DFT results

2nd TS of Zn-Te scission in ZnTe wet etching (etchant H3PO4, water solvent, cluster model Zn(OH)(H2O)2-TeH), 3 further explicit waters, etchant at 1 mol/L, a path on which the metal first binds the new group; at this point: Zn-Te breaks
functional: ωB97M-V/SMD//B3LYP-D4
Wiberg bond index of the Zn–Te bond to the leaving group: 0.05
intrinsic atomic orbital (IAO) charge on the Zn center: 1.56 e
intrinsic atomic orbital (IAO) charge of the departing tellurium: -0.72 e